The (101̄1) face of In₂S₃ (space group R3̄c, rhombohedral) (slab thickness = 11.0 Å) was studied in PBE, where its mean NN distance equals 2.549 Å, its film thickness (nucleus to nucleus) equals 9.601 Å and its shortest nearest-neighbor distance equals 2.529 Å.
The (110) face of Co (space group Fm3̄m, cubic) (slab thickness = 7.5 Å) was studied in PBE, where its surface energy σ equals 2.43 J m⁻². As measured, Co (Fm-3m) has a mean surface energy of 2.282 J/m² (high temperature, near melting point).
tetragonal scheelite BiO₄V was studied in AM05 (remark: doubtful: it includes the strain energy of another functional's geometry), where its formation energy equals -2.00 eV per atom.
Within PBEsol, the Se_P defect in GaLi₂PTe (space group P4/mmm, tetragonal) (1 in every 5 substituted) is found to have an a-axis lattice constant of 3.613 Å, a lattice parameter c of 7.606 Å, an average distance from the dopant site to its 6 nearest neighbors of 2.619 Å and a relative change in volume per atom of 1.364 %.
The (11-20) surface of CaZnO2 (space group R-3m) (8.0 Å film) was studied in PET-MAD-S 1.6 (machine-learned potential), where its surface energy σ equals 1.45 J m⁻².
The (100) surface of TaWN2 (space group Pmn21) (9.2 Å film) was studied in WC (remark: doubtful: it includes the strain energy of another functional's geometry), where its surface energy σ equals 1.67 J m⁻².
Within PET-OMat-S (machine-learned potential), the (100) surface of TiWNi4 (space group C2/m) (11.6 Å film) is found to have a surface energy σ of 2.44 J m⁻².
A neutral Cu-on-Zn antisite (11-fold site) in Cu5Zn8 (space group I-43m) (26-atom cell) was studied in PBEsol (remark: doubtful: the average over energy may be far from the value at the Fermi level itself, and can even change the other way), where its electronic density of states near the Fermi level (within about 0.4 eV) equals 0.231 states/eV per atom.